Calculated properties

Formula & Case & Theory & Remark & Hf 4f7/2 core-level binding energy (CLBE, from the surface's pre-adsorption vacuum level, aligned to one measured peak) [eV] \\
\hline
clean monoclinic HfO2(001) surface & surface Hf atom (bonded to 6 O; 0.9 Å below the adsorbate-free surface's top heavy atom) beside intact adsorbed BCl3, coverage 0.95 per nm² & r²SCAN ΔSCF on r²SCAN+rVV10 geometries & its lab check passed, but had no case like this; the surface is metastable, as it has a lower form; its calibration, in a metal, may not carry over; at best metastable, as a reacted form is lower; a bond of the surface opens; less sure for a transition metal in a compound & 22.09 \\